- a shorted capacitor of polar (Pca21) Hf0.5Zr0.5O2 (111) between Ti(0001) electrodes, 6 cation planes thick, ordered alloy, hcp Ti strained to fit the film, abrupt single-domain model, polarization counted from cubic fluorite: LDA on r2SCAN+rVV10 geometries (remark: the same calculation in r2SCAN+rVV10 missed its lab check; the electrode is strained by up to 7.9%; an electrode reconstructed; includes any change in the interface's bonding) change in electron barrier height on polarisation reversal (pointing away from the electrode minus towards it) -0.10 eV
- molybdenite (MoS<sub>2</sub>) in P6<sub>3</sub>/mmc, B interstitial: r2SCAN+rVV10 with HSE06 band edges (remark: a lower state may be missing; a charge may not be stable; a further charge may be stable) highest stable charge q 3 e, minimum stable charge q<sub>min</sub> -2 e
- gaseous LiCl⁻, doublet, anion of: lithium chloride: ωB97X-D3(BJ) distance between Li and Cl 2.126 angstrom
- Ge, substitutional N dopant, at the experimental lattice parameters, charge state +1: r²SCAN mean QTAIM charge q(Ge) of 4 atoms 2.1 Å from the centre of the defect 0.36 e, mean QTAIM charge q(Ge) of 11 atoms 3.9 Å from the centre of the defect -0.01 e
- perovskite BaTiO3 with 1 Ba vacancy and 1 O vacancy in 8 formula units, lowest arrangement found, stress-free, space group Cm, pseudocubic axes a ≤ b ≤ c: r2SCAN+rVV10 (remark: not checked against measurements; includes local shifts around the defects) average a-axis polar displacement of titanium atoms 0.036 angstrom, mean Ti polar displacement ⟨u<sub>b</sub>⟩ 0.036 angstrom, average Ti polar off-centering along c 0.135 angstrom
- anatase TiO2 with 1 Ga for Ti and 1 Ta for Ti in 8 formula units, lowest arrangement found, stress-free: GGA-PBEsol (remark: the same calculation in r2SCAN+rVV10 missed its lab check; these methods wrongly put other TiO2 phases below rutile) total energy with respect to the rutile phase -48.8 meV per formula unit
- gas-phase Ir(C<sub>2</sub>H<sub>4</sub>)⁺ production via e⁻ + Ir(C<sub>2</sub>H<sub>4</sub>)(CO) → Ir(C<sub>2</sub>H<sub>4</sub>)⁺ + CO + 2e⁻: B2GP-PLYP-D3(BJ)//ωB97X-D3(BJ) (remark: not checked against measurements) thermochemical threshold at 0 K 10.12 eV
- NiCp2 adsorbed on α-cristobalite SiO2(101) with 2.4 OSiMe3 and 2.4 OH per nm², not dissociated, surface concentration 0.61E14 cm-2: r2SCAN+rVV10 (remark: one of several forms of this termination; at best metastable, as a reacted form is lower in r2SCAN+rVV10) E<sub>def</sub>(surface) 0.02 eV, molecular deformation energy on adsorption 0.00 eV, interaction energy of the deformed adsorbate and surface -0.48 eV, E<sub>c</sub>^nl contribution to E<sub>ads</sub> -0.35 eV